DFT results

MoW2TiS2Se6 in Pmm2 by revTPSS → DOS within ~0.4 eV of EF 0.367 states/eV per atom
In2RhY in Cmcm by DFT-LDA (remark: doubtful: it includes the strain energy of another functional's geometry) → E_f -0.7 eV atom⁻¹
Cd2MgSe3 in Cmc21 by GGA-PBEsol → density ρ 4.901 g cm⁻³, mean NN distance 2.590 Å, lattice parameter a 12.80 Å, cell length b 7.392 Å, lattice parameter c 6.960 Å, average bond length from Cd to its 4 closest atoms 2.634 Å
lutetium borate (LuBO3) in Pmmn by GGA-PBEsol → bulk modulus K 144 GPa
ordered Cd0.5Hg0.25Zn0.25S in R3m by vdW-DF-C09 → atomic volume 24 Å³ per atom
Ga4TeS3 in P3m1, -2.25% biaxial strain in the (0001) plane by HSE06+D3(BJ) → theoretical direct gap Eg,dir 1.026 eV, average of the two in-plane principal stresses (tension taken as positive) -3.752 GPa, E(ε) − E(0) 10.21 meV atom⁻¹
Sr2GeO4 in P21/m, at 4 GPa by r²SCAN (remark: without LO-TO splitting) → highest phonon wavenumber at q = 0 (without LO–TO splitting) 768 cm-1
Ca2PF in Pmmn, +1% biaxial strain in the (001) plane by r²SCAN (remark: without LO-TO splitting) → highest phonon wavenumber at q = 0 (without LO–TO splitting) 338 cm-1
Pd2InAl in P4/mmm by r²SCAN (remark: without LO-TO splitting) → highest phonon wavenumber at q = 0 (without LO–TO splitting) 282 cm-1
TaNb5As2P4 in Imm2, -3% biaxial strain in the (001) plane by r²SCAN → maximum distance from Nb to its first-shell neighbors 2.605 Å, out-of-plane strain normal to (001) 3.185 %
Al2GaIn3As6 in Pmm2 by PET-OMAD-S (machine-learned potential) → bulk modulus K 59 GPa
Ag2Cu3Ir in P-3m1 by GGA-PBEsol → atomic volume 14 Å³ per atom
Cu2LaAsP in I4mm by r²SCAN → density ρ 6.907 g cm⁻³, mean NN distance 2.527 Å, lattice parameter a 3.961 Å, lattice parameter c 11.40 Å, average Cu-site bond length (4 nearest neighbors) 2.401 Å
Ca3SeO6 in R-3 by GGA-PBEsol → elastic modulus C33 212.4 GPa, elastic modulus C44 50.59 GPa, highest phonon frequency at q = 0 for the cell used in the calculation 716.4 cm-1, polycrystalline Poisson's ratio ν (Hill average) 0.292, longitudinal sound velocity vl (polycrystalline) 6.966 km/s, speed of sound (shear waves, polycrystal) 3.773 km/s
PtLi2Cs2O4 in C2/m by r²SCAN → theoretical band gap Eg 1.1 eV
AuLuO2 in P63/mmc by N12 → elastic modulus C13 101.6 GPa, elastic modulus C33 311.7 GPa, elastic modulus C44 12.21 GPa, polycrystalline Poisson's ratio ν (Hill average) 0.379